PW91 gives the (11-20) surface of Al2BAs3 [P3m1] (5.8 Å film) (remark: doubtful: it includes the strain energy of another functional's geometry) a surface energy of 0.58 J/m².

MACE-MPA-0 (machine-learned potential) predicts that a (10-10)-oriented trigonal Ti<sub>2</sub>CrN<sub>3</sub> surface [P-3m1] (7.7 Å thick film) has a surface energy of 2.44 J/m².

MACE-MPA-0 (machine-learned potential) gives a (001)-oriented cubic NiSbS surface [P2<sub>1</sub>3] (11.9 Å thick film) a surface energy of 0.52 J/m².

MACE-MPA-0 (machine-learned potential) gives a (11-20)-oriented trigonal Na<sub>3</sub>Li<sub>3</sub>Sb<sub>2</sub> surface [P3m1] (5.1 Å thick film) a surface energy of 0.23 J/m².